DFT results

A free-standing (110) slab, 0.99 nm thick, of Al2Cu (space group I4/mcm, No. 140) (ordered oxygen adsorption at 4.9 atoms/nm² on the upper face of a slab of 9 atomic planes, each side ending in Al initially 1.35 Å from the Al plane beneath, conduction along [1-1-1] at 300 K) was studied in RPBE on rescaled r²SCAN geometries (remark: not checked against measurements), where its G_ball/W equals 7.95 G₀/nm, its ballistic conductance per unit area equals 0.611 ×10¹⁵ S/m², its ratio of ballistic conductance per cross-sectional area to that of the bulk equals 0.629, its ratio of electrical conductivity to that of the bulk for a common constant relaxation time equals 0.401 and its ballistic conductance relative to the clean film along the same crystal direction equals 0.632.
Arsenic substituting for silicon (AsSi) in beta-Si3N4 (total magnetic moment 1 μB for q = 0 and 0 μB for q = -1, metastable configuration at q = -1) was studied in HISS (remark: one charge is never the lowest (negative U); such values missed their lab check), where its vertical luminescence energy for conduction-band electron capture, initial defect charge 0 equals 1.19 eV, its vertical defect-to-conduction-band transition energy, initial charge -1 equals 4.18 eV, its photon energy of vertical emission on hole capture at charge -1, if radiative equals 2.44 eV and its vertical absorption energy for exciting a valence band electron to the defect at charge 0 equals 5.44 eV.
Within B3LYP-D4/C-PCM with no outer waters, aqueous-phase [SnF2(H2O)] (distorted trigonal pyramidal, singlet) is found to have a maximum harmonic frequency ω_max of 3796 cm⁻¹.
Within r²SCAN+rVV10//rev-vdW-DF2, the elementary step CH2CHCHC* + * → CHCHCHC* + H* on Rh(211) (remark: not checked against measurements; the slab's lower magnetic state isn't used) is found to have a surface reaction energy ΔE, each adsorbate in its own cell of -0.13 eV.
Within ωB97X-D3(BJ), gaseous RuO3F (name: fluorotrioxoruthenium) is found to have a largest oxygen–ruthenium–oxygen bond angle of 120 °.
Methoxo(methyl)bis(methylcyclopentadienyl)hafnium adsorbed on a full inhibitor layer of butanethiol (bound by BuSH → C4H9S* + ½ H2; 5.7 per nm²) on clean (0001) facet of Ru (1.57 nm² supercell, gas pressure 10 Pa) was studied in transition-state theory on r²SCAN+rVV10 (remark: not checked against measurements; with estimated vibrations), where its log10 of the equilibrium fractional coverage of the molecular (non-dissociated) precursor state at 250 °C, ignoring its reactions equals -10.1.
gaseous VO(OH)3 (name: trihydroxooxovanadium) was studied in binary-encounter-Bethe (BEB) theory on Hartree-Fock orbitals with an ωB97M-V threshold (remark: not checked against measurements; Hartree-Fock's electronic state may differ from DFT's), where its total electron-impact ionization cross section at 12 eV equals 0.0262 Å², its total electron-impact ionization cross section at 15 eV equals 0.286 Å², its total electron-impact ionization cross section at 20 eV equals 1.83 Å², its total electron-impact ionization cross section at 30 eV equals 4.74 Å², its total electron-impact ionization cross section at 50 eV equals 7.65 Å² and its total electron-impact ionization cross section at 70 eV equals 8.77 Å².
Ni on Mg's site in MgO (space group Fm-3m) (neutral, 2 unpaired electrons) was studied in hybrid DFT (HSE06), where its diagonal element of the isotropic on-site force-constant matrix of Ni equals 12.9 eV/Å².
Within PBEsol on r²SCAN geometries, Ag on C's site in TiC (space group Fm-3m) (rich limits set by the pure elements or spontaneous vacancies, ignoring other compounds) (remark: not checked against measurements) is found to have an Ag impurity formation energy in the Ti-rich limit, referenced to bulk Ag of 4.43 eV and an Ag impurity formation energy in the C-rich limit, referenced to bulk Ag of 5.09 eV.
Within ωB97M-V//ωB97X-D3(BJ), gaseous PI3 (name: phosphorus triiodide) is found to have an I 5p component of the MO emptied upon vertical ionization of 65 %, a P 3p component of the MO emptied upon vertical ionization of 24 %, a P 3s component of the MO emptied upon vertical ionization of 10 % and a root-mean-square radius of the orbital emptied on vertical ionisation of 2.4 Å.
Within RPBE on rescaled r²SCAN geometries, Cl bound to the Al vacancy in Al2Au (space group Fm-3m, No. 225) (4 Au and 6 Al around Cl, counting Al vacancy formation relative to pure Al, Cl supplied by HCl with loss of H2) (remark: not checked against measurements) is found to have a heat of solution without zero-point correction of 2.89 eV and a zero-point-corrected dissolution energy (zero-point term from r²SCAN) of 2.87 eV.
Within ωB97M-V//ωB97X-D3(BJ), gaseous Sn(dmamp) (name: (1-dimethylamino-2-methyl-2-propoxo)tin) is found to have a Sn 5p component of the MO emptied upon vertical ionization of 90 %, an O 2p component of the MO emptied upon vertical ionization of 6 % and a root-mean-square radius of the orbital emptied on vertical ionisation of 2.0 Å.
A vacancy of Ge next to interstitial F in zinc-blende SiGe (space group F-43m) (an ordered alloy, charge -2, spin 1/2, about Cs symmetry, nucleus: Si with 4 Ge at 2.41 to 2.45 Å, 2.45 Å from the atom with the most spin, mean of 2 alike) was studied in r²SCAN on HSE06 geometries, where its Voronoi spin population of the atom equals 0.059 electrons.
Within ωB97M-V//ωB97X-D3(BJ), the gas-phase dissociation Si(vinyl)2 → Si(vinyl) + C2H3 (remark: not checked against measurements) is found to have a D_0 of 3.67 eV.
An O atom (bonded to 3 In and 1 Ga; 3.91 Å from the defect) at an O vacancy (charge 0; the missing O was bonded to 2 In and 1 Zn; nearest metals In at 1.8 Å, Zn at 2.1 Å, In at 2.5 Å, Ga at 3.1 Å and Ga at 3.6 Å) in low-density amorphous InGaZnO4 (5.24 g/cm³) was studied in DFT (r2SCAN) (remark: such values missed their lab check; a learned potential made the glass; the sign means little, as η is near 1), where its electric quadrupole coupling constant C_Q of the O-17 nucleus equals -2.28 MHz and its asymmetry η_Q of the quadrupole coupling tensor equals 0.92.
Within CCSD(T)//PBE0-D3(BJ), the gas-phase reaction Nb(N(CH3)2)5 → NbH(N(CH3)2)4 + CH3NCH2 (remark: not checked against measurements) is found to have a reaction enthalpy at 298 K of 159.0 kJ mol⁻¹.
the MoSi2(110) surface step SiClN(CH3)2(a) → SiN(CH3)2(a) + Cl(a) (tetragonal phase, Mo/Si-terminated) was studied in rev-vdW-DF2, where its breaking Si-Cl bond distance at the TS equals 2.58 Å, its absolute value of the transition-state imaginary frequency, frozen slab equals 37 cm⁻¹, its net Bader charge of the adsorbate at the transition state equals -0.35 e and its zero-point vibrational energy correction to the forward reaction barrier equals -0.05 eV.
Within RPBE on r²SCAN+rVV10 geometries, a shorted capacitor of polar (Pca21) Hf0.5Zr0.5O2 (111) between Ru(0001) electrodes (6 cation planes thick, ordered alloy, at -1% biaxial strain, hcp Ru strained to fit the film, abrupt single-domain model, polarization counted from cubic fluorite) (remark: the same calculation in HSE06 missed its lab check) is found to have a φ_Bn at the interface where P points from the electrode into the film of 1.62 eV, an n-type Schottky barrier with polarisation pointing towards the interface of 1.83 eV, a φ_Bp at the interface where P points from the electrode into the film of 2.54 eV and a hole injection barrier at the electrode to which the polarization points of 2.33 eV.
Within CCSD(T)//ωB97X-D3(BJ), the gas-phase dissociative electron attachment e⁻ + GaCl(OMe) → Ga(OMe) + Cl⁻ (remark: not checked against measurements) is found to have a 0 K thermochemical limit for the reaction of -1.45 eV.
SF6 adsorbed on fluorinated monoclinic HfO2(001), with 7.6 bridging F per nm² (coverage 0.95 per nm², intact) was studied in HSE06-D3//r²SCAN+rVV10 (remark: not checked against measurements; one of several forms of this termination; the surface is metastable, as it has a lower form), where its E_ad (negative values indicate attraction to the surface) equals -0.35 eV.
A Ga atom (with a share of the trapped electrons; neighbours O at 1.87, 1.89 and 1.93 Å; nearest metal In at 2.60 Å; 3.46 Å from the defect) at interstitial H (charge -1; as a hydroxyl; nearest metals Ga at 2.4 Å, Ga at 2.4 Å, Ga at 2.5 Å, In at 2.7 Å and In at 2.9 Å) in amorphous In-Ga-Zn oxide (In:Ga:Zn = 1:4:1) was studied in LAK on r²SCAN geometries (remark: such values missed their lab check; a learned potential made the glass; metals trap two of the electrons, and in HSE06 such forms are almost never as stable as charge +1; includes a lasting rearrangement of the glass), where its ⁷¹Ga NMR quadrupolar coupling parameter C_Q equals 21.0 MHz and its asymmetry η_Q of the quadrupole coupling tensor equals 0.59.
the gas-phase ion-pair formation e⁻ + SiF2(NEtMe) → SiF(NEtMe)⁺ + F⁻ + e⁻ was studied in CCSD(T)//ωB97X-D3(BJ) (remark: not checked against measurements), where its 0 K thermochemical limit for the reaction equals 9.88 eV.
oxygen vacancy in amorphous indium–gallium–zinc oxide (In:Ga:Zn atomic ratio 1:3:6) (mean value over samples) was studied in HSE06 (relaxed in HSE06) + transition-state theory with r²SCAN prefactors (remark: a learned potential made the glass; not checked against measurements), where its log10 D (cm²/s) at 100 °C, q = +2 equals -21.7, its log10 D (cm²/s) at 200 °C, q = +2 equals -17.4, its log10 D (cm²/s) at 300 °C, q = +2 equals -14.6 and its log10 D (cm²/s) at 400 °C, q = +2 equals -12.7.
gaseous SiMe(NEt2) (name: (diethylamido)(methyl)silicon) was studied in binary-encounter-Bethe (BEB) theory on Hartree-Fock orbitals with an ωB97M-V threshold (remark: not checked against measurements), where its Maxwellian electron-impact ionization rate coefficient at T_e = 2 eV equals 8.6e-16 m³/s, its Maxwellian electron-impact ionization rate coefficient at T_e = 3 eV equals 5.2e-15 m³/s, its Maxwellian electron-impact ionization rate coefficient at T_e = 5 eV equals 2.9e-14 m³/s and its Maxwellian electron-impact ionization rate coefficient at T_e = 10 eV equals 1.4e-13 m³/s.
a hole-induced peroxide defect (self-trapped holes, net charge +2) in amorphous In-Ga-Zn oxide of atomic ratio In:Ga:Zn = 2:1:1 was studied in HSE06 (relaxed in HSE06) (remark: a learned potential made the glass; not checked against measurements, and a related check on crystals missed), where its standard deviation over sites at the top of the valence band of the effective correlation energy U equals 0.28 eV.
gaseous CuCp(OH) (name: (cyclopentadienyl)(hydroxo)copper) was studied in B2GP-PLYP-D3(BJ)//ωB97X-D3(BJ) (remark: not checked against measurements), where its vertical ionization energy equals 8.58 eV and its adiabatic ionization potential equals 8.33 eV.
Within HSE06-D3(BJ) on r²SCAN+rVV10 geometries, a parallel bilayer of WSe2 in AbA BcB stacking (at +2% biaxial strain, sites lettered from the bottom, anions in capitals) (remark: not checked against measurements) is found to have an out-of-plane potential difference (top minus bottom, in vacuum) of -50.8 mV.
Within RPBE//rev-vdW-DF2, NO adsorbate on CoSi2(111), Si-terminated (remark: the same calculation in rev-vdW-DF2 missed its lab check on binding energies) is found to have an adsorption Gibbs free energy ΔG_ads(T, p) at T = 200 °C and p = 10 Pa, harmonic approximation of 0.23 eV, an adsorption Gibbs free energy ΔG_ads(T, p) at T = 300 °C and p = 10 Pa, harmonic approximation of 0.49 eV and an adsorption Gibbs free energy ΔG_ads(T, p) at T = 400 °C and p = 10 Pa, harmonic approximation of 0.74 eV.
Within r²SCAN-D4//PBE0-D3(BJ), the gas-phase reaction Mn(iPr-amd)2 → Mn(iPr-amd) + iPr-amd (iPr-amd: N,N'-diisopropylacetamidinato) (remark: not checked against measurements) is found to have a DH_298 (bond dissociation enthalpy) of 372.6 kJ mol⁻¹.
Within hybrid DFT (HSE06), a tin–hydrogen defect pair (Sn_Si–H_i) in diamond cubic Si (total magnetic moment 0 μB for q = +1 and 1 μB for q = 0, metastable configuration at q = 0) (remark: one charge is never the lowest (negative U); from an extrapolated curve; such barriers missed their lab check, and real ones can be far lower) is found to have a classical electron-capture energy barrier from the crossing of the configuration-coordinate curves, initial charge +1 of 0.01 eV.
Within rev-vdW-DF2//r²SCAN+rVV10, the etch step *Al + *NH2 + HF(g) + H2O(g) → *Al-F + H2O(g) + NH3(g) (HF turning NH2 into NH3, with H2O as the proton's relay) on AlN(10-10) surface with one NH2 on every surface Al atom and one H on every surface N atom (0.93 nm² slab model) (remark: not checked against measurements) is found to have a total binding energy of the two coadsorbed reactants relative to the free molecules and surface (negative if bound) of -1.41 eV, a reaction energy ΔE_r (free reactants → free products) of -1.37 eV, a reaction energy ΔE_r (free reactants to adsorbed products, desorption excluded) of -1.42 eV and a combined desorption energy of the two volatile products of 0.05 eV.
Within hybrid DFT (HSE06), barium substituting for zirconium (BaZr) in orthorhombic ZrPbO3 (remark: this charge state isn't settled) is found to have a d_NN(Ba–O) at q = +4 of 2.51 Å, a displacement of Ba from the lattice site in charge state +4 of 0.38 Å, a d_NN(Ba–O) at q = +2 of 2.51 Å, a displacement of Ba from the lattice site in charge state +2 of 0.41 Å, a d_NN(Ba–O) at q = 0 of 2.49 Å and a displacement of Ba from the lattice site in charge state 0 of 0.43 Å.